Simulation summary

ReThB₄(010) slab [No. 65], 14.3 Å film / DFT (PBEsol) / work function φ: 3.19 eV